| Formula | Case | Method | Remark | Activation barrier from the adsorbed state [eV] | Apparent barrier (transition state vs. separated reactants) [eV] |
|---|---|---|---|---|---|
| H/Si(100)-(2×1) at one H per dimer atom | reaction MoO2Br2 → MoO2Br* + Br* (opening one of the surface's Si-Si bonds), lateral cell area: 1.18 nm² | HSE06-D3(BJ)//r²SCAN+rVV10 | r2SCAN+rVV10 missed its lab check on barriers; a lower path may exist | 1.78 | 1.07 |
| methylated amorphous SiO₂ as a model for SiOCH, with 2.8 Si–CH₃ nm⁻² and 1.4 OH nm⁻² | reaction O-H* + Ge2H6 → O-GeH2(GeH3)* + H2, lateral cell area: 1.45 nm² | r²SCAN+rVV10 | this method missed its lab check on barriers; one patch of a glass that a learned potential made; the slab may have a lower form | 1.98 | 1.55 |